Simulation summary

| compound | symmetry | theory | result |
|---|---|---|---|
| cubic Hg3Te2Cl2 | I213 | r2SCAN+rVV10 | elastic stiffness C11 37.8 GPa; elastic stiffness C12 18.4 GPa; elastic stiffness C44 8.3 GPa |
| Cu2ZrTeSeS | C2/m | r2SCAN meta-GGA | elastic stiffness C11 87.6 GPa; elastic stiffness C12 31.0 GPa; elastic stiffness C13 26.1 GPa; elastic stiffness C22 103 GPa; elastic stiffness C23 26.4 GPa; elastic stiffness C33 48.6 GPa |
| triclinic Cu3Ag | P-1 | r2SCAN meta-GGA | elastic stiffness C45 -16.4 GPa; elastic stiffness C46 -8.8 GPa; elastic stiffness C56 8.6 GPa |
| tetragonal Ca2MgRh2 | P4/mbm | r2SCAN meta-GGA | elastic stiffness C11 102 GPa; elastic stiffness C12 56.1 GPa; elastic stiffness C13 41.0 GPa; elastic stiffness C33 104 GPa; elastic stiffness C44 31.4 GPa; elastic stiffness C66 39.9 GPa |
| orthorhombic YAu2Si | Pnma | r2SCAN meta-GGA | elastic stiffness C44 50.7 GPa; elastic stiffness C55 57.2 GPa; elastic stiffness C66 56.7 GPa |
| monoclinic La4Co4Ga | C2/m | r2SCAN meta-GGA | elastic stiffness C11 55.1 GPa; elastic stiffness C12 43.7 GPa; elastic stiffness C13 51.6 GPa; elastic stiffness C22 100 GPa; elastic stiffness C23 43.6 GPa; elastic stiffness C33 88.4 GPa |
| trigonal Ba3YRh2O9 | P-3m1 | r2SCAN meta-GGA | elastic stiffness C11 257 GPa; elastic stiffness C12 106 GPa; elastic stiffness C13 101 GPa; elastic stiffness C33 243 GPa; elastic stiffness C44 76.4 GPa; elastic stiffness C14 0.8 GPa |
| monoclinic Gd2Ge2O7 | C2/m | r2SCAN meta-GGA | elastic stiffness C11 253 GPa; elastic stiffness C12 89.8 GPa; elastic stiffness C13 103 GPa; elastic stiffness C22 156 GPa; elastic stiffness C23 105 GPa; elastic stiffness C33 173 GPa |
| cubic SrAuAl | P213 | r2SCAN meta-GGA | elastic stiffness C11 70.4 GPa; elastic stiffness C12 47.5 GPa; elastic stiffness C44 22.9 GPa |
| rhombohedral Ca4Pt3Ag | R-3m | r2SCAN meta-GGA | elastic stiffness C11 109 GPa; elastic stiffness C12 50.6 GPa; elastic stiffness C13 45.2 GPa; elastic stiffness C33 114 GPa; elastic stiffness C44 28.0 GPa; elastic stiffness C14 -2.1 GPa |
| C9H7N7 | Pc | r2SCAN+rVV10 | elastic stiffness C11 20.6 GPa; elastic stiffness C12 9.6 GPa; elastic stiffness C13 12.0 GPa; elastic stiffness C22 36.2 GPa; elastic stiffness C23 26.8 GPa; elastic stiffness C33 37.8 GPa |
| orthorhombic Zr3RhPt2In2Al | Amm2 | r2SCAN meta-GGA | elastic stiffness C44 69.1 GPa; elastic stiffness C55 81.6 GPa; elastic stiffness C66 78.3 GPa |
| tetragonal Ca2YZn | P4mm | r2SCAN meta-GGA | elastic stiffness C11 62.9 GPa; elastic stiffness C12 11.7 GPa; elastic stiffness C13 17.8 GPa; elastic stiffness C33 46.7 GPa; elastic stiffness C44 20.4 GPa; elastic stiffness C66 21.8 GPa |
| orthorhombic Na2NiO2 | Cmc21 | r2SCAN+U | elastic stiffness C44 53.9 GPa; elastic stiffness C55 6.4 GPa; elastic stiffness C66 37.1 GPa |
| MgMn2F6 | R-3 | r2SCAN+U | elastic stiffness C15 4.8 GPa |
| Sc6MnZn5 | Immm | r2SCAN meta-GGA | elastic stiffness C11 145 GPa; elastic stiffness C12 65.1 GPa; elastic stiffness C13 20.4 GPa; elastic stiffness C22 111 GPa; elastic stiffness C23 58.3 GPa; elastic stiffness C33 153 GPa |